wolframite-type MgWO4 (space group P2/c, No. 13), As-on-O substitution (next to 1 W), 1/16 substitution by r2SCAN (remark: doubtful) => calculated largest gap near EF 0.973 eV; vs measured: undoped MgWO4 (wolframite, P2/c): band gap 4.06 eV (direct, optical absorption)
Pb2CdSeTe2 (space group P3m1, No. 156), (11-20) slab, 8.7 Å slab by WC => electron affinity (EA) 3.91 eV
V3Ru5 (space group Pbam), Mo substituting for V (8-fold site), 1 in 12 by r2SCAN => substitution energy E_sub 1.28 eV
Ag2Cu3 (space group P42/m, No. 84), Fe-on-Cu substitution (next to 6 Ag and 6 Cu), 1/18 substitution by SevenNet-0 (machine-learned potential) => substitution energy E_sub 0.99 eV
La2PdO2 (space group I4/mmm, No. 139), (100) slab, 3.9 Å slab by vdW-DF2 => VBM depth below vacuum 4.08 eV
TlCr5S8 (space group C2/m), neutral Cr vacancy (site 3 of 3), 28-atom cell by r2SCAN (remark: not the ground state) => M_tot per cell 24 μB, max. atomic spin moment ms 2.841 μB
MgPb6S7 (space group P-1, No. 2), Te-on-S substitution (site 4 of 4), 1/14 substitution by HSE06 => calculated largest gap near EF 1.277 eV, calculated ε(lowest unoccupied) − ε(highest occupied) 1.277 eV
In5GaAs3Sb3 (space group P3m1, No. 156) by r2SCAN => lattice constant a 4.431 Å, c-axis lattice parameter 21.78 Å
TaRu2 (space group I41/amd, No. 141) by PET-OMAD-S (machine-learned potential) => E_form -0.25 eV/atom
In2Ga3N5 (space group I-4m2, No. 119), As-on-N substitution (site 2 of 3), 1/25 substitution by r²SCAN+rVV10 => substitution energy E_sub 2.07 eV
BaRhAg2In4 (space group R-3m, No. 166), (11-20) slab, 11.5 Å slab by PBEsol (remark: doubtful) => mean density of states in a window of roughly ±0.2 eV centred on EF 0.436 states/eV per atom
wurtzite-derived Zn2PN3, Sn-on-P substitution, 1/6 substitution by r2SCAN => lattice constant a 9.441 Å, b lattice parameter 5.489 Å, c-axis lattice parameter 5.032 Å, avg. dopant–NN distance (4 neighbors) 2.010 Å, relative change in volume per atom 4.057 %
Ba3Au4 (space group Immm) by HSE06 (remark: doubtful: it includes the strain energy of another functional's geometry) => E_form -0.70 eV/atom
Ca2MnO4 (space group Pbam, No. 55), (010) slab, 4.6 Å slab by PBEsol+U => magnetization M 0.43 μB per atom
La2CuNiRu2Ge4 (space group C222, No. 21) by SevenNet-0 (machine-learned potential) => E_form -0.67 eV/atom
Y2PdAs2 (space group P63mc), (10-10) surface, 7.4 Å film by r2SCAN => electron work function 3.61 eV